With r²SCAN, we obtain for cubic FeBe5 (100) (F-43m) (top layer half a layer of Be, then 2 Be) a tensile surface stress averaged over directions of 0.4 N/m.